DFT results

α-quartz SiO2, pair made of Sn substituting for Si and C substituting for O (SnSi–CO), charge +1, spin 1/2, about C1 symmetry, nucleus: O with 1 C at 1.42 Å, 1 Si at 1.70 Å and 1 Sn at 2.30 Å, part of the defect, 1.42 Å from the atom with the most spin
functional: r²SCAN on HSE06 geometries
remark: this charge is never the stable one; in a test radical the isotropic part was over 25% off the all-electron value
isotropic ¹⁷O hyperfine coupling a: -10.5 MHz
axial ¹⁷O hyperfine coupling b (A∥ = a + 2b): -9.27 MHz

monoclinic HfO2 (space group P21/c), Cr on Hf's site, charge -2, spin 2, about C1 symmetry, nucleus: O with 2 Hf at 1.97 to 2.08 Å and 1 Cr at 1.98 Å, 1.98 Å from the atom with the most spin
functional: r²SCAN on HSE06 geometries
remark: in a test radical the isotropic part was over 25% off the all-electron value
isotropic ¹⁷O hyperfine coupling a: -0.64 MHz
axial ¹⁷O hyperfine coupling b (A∥ = a + 2b): 0.71 MHz